Calculated properties

Crystal	Symmetry	Case	lab value	Method	Result
VSbO5	P41212	-	-	HSE06 hybrid DFT	calculated band gap 3.61 eV
Zr4SiCN4	R3m	(10-14) surface	-	r2SCAN meta-GGA	surface energy γ 2.26 J m-2
GaF3	R-3c	-	density 4.47 g/cm³ (trigonal, heated in F2 at 630 C)	optB86b-vdW	density 4.56 g/cm3; formation energy ΔE_cp relative to the most competing phases -892 meV/atom
Al3BC3	P-3c1	-	-	r2SCAN meta-GGA	magnetic moment per atom 0.00 μ_B/atom
Ti2MnCu2Cd2	I4/mmm	-	-	r2SCAN meta-GGA	atomic volume 15.2 A^3/atom
NaY4Th3As6Te2	R-3m	-	-	r2SCAN meta-GGA	shear modulus G 40 GPa; E 101 GPa
Mn5FeCr6N12	P4/mmm	-	-	r2SCAN meta-GGA	bulk modulus B 244 GPa
(01-11) Nd2O2Se surface	P-3m1	-	-	r2SCAN meta-GGA	surface energy γ 0.67 J m-2